Computed values

Compound; Space group; System; Theory; Remark; Result
SnTiZr(10-10); P-62m; thickness t = 6.4 Å; hybrid DFT (HSE06); -; vacuum work function 3.9 eV
pyrite-type GeN2; -; Sn substituting for Ge (Sn_{Ge}), 1-in-8 replacement; DFT (r2SCAN); -; "theoretical largest gap near EF 2.595 eV; theoretical E_LUMO − E_HOMO 2.595 eV"
CdHg4Te5(100); Imm2; thickness t = 6.9 Å; hybrid DFT (HSE06); doubtful: the cells may differ in a second way, such as a distortion that only some of them made, so their differences needn't come from the stated change; conduction band minimum below the vacuum level 3.9 eV
In2La2Pd(001); C2/m; thickness t = 11.3 Å; DFT (r2SCAN); -; "mean nearest-neighbour (NN) spacing 2.906 Å; separation of the film's two opposite outermost atomic planes 9.244 Å; shortest nearest-neighbor distance 2.796 Å"
ScZn5Zr4; P4/mmm; neutral vacant Zn site (Va_{Zn}) (site 3 of 3), periodic cell with 40 atoms; DFT (r2SCAN); -; "average displacement of first-nearest-neighbor atoms away from the defect site -0.079 Å; largest host-atom relaxation distance 0.098 Å"
In2PSb(001); P21/m; thickness t = 10.8 Å; DFT-PBEsol; -; vacuum work function 4.1 eV
Ti2N2O; Cmc21; -; DFT-PBEsol; -; average volume per atom 16 Å3/atom
Y2Cu2GeSn; P3m1; -; BEEF-vdW; -; density of states within about 0.2 eV of the Fermi energy 0.179 states/eV per atom
CuRh3Sc4; P4/mmm; neutral vacant Cu site (Va_{Cu}), periodic cell with 32 atoms; DFT-PBEsol; -; density of states within about 0.4 eV of the Fermi energy 0.545 states/eV per atom
MgZn5S5Te; P3m1; neutral S vacancy (site 1 of 5), 48-atom cell; hybrid DFT (HSE06); -; "theoretical largest gap near EF 1.146 eV; theoretical E_LUMO − E_HOMO 1.146 eV"
BrHHfSe; R3m; -; r2SCAN+D3(BJ); -; electron effective mass m* 0.65 m₀
BaCrS3; P63/mmc; (10-10) surface, 11.4 Å film; DFT-PBEsol; -; "mean nearest-neighbour (NN) spacing 2.489 Å; separation of the film's two opposite outermost atomic planes 9.490 Å; shortest nearest-neighbor distance 2.309 Å"